Simulation summary

Hf-site Ca neighboring O-site S in baddeleyite-type HfO2 (charge -1, spin 1/2, on the O site with 3 Hf at a mean 2.08 Å, about C1 symmetry, nucleus: Ca with 6 O at 2.19 to 2.40 Å and 1 S at 2.90 Å, part of the defect, 2.9 Å from the atom with the most spin) was studied in HSE06 (remark: this charge is never the stable one; the isotropic part lacks core polarization), where its isotropic ⁴³Ca hyperfine coupling a equals -2.18 MHz and its anisotropic ⁴³Ca hyperfine constant b (A∥ = a + 2b) equals -0.95 MHz.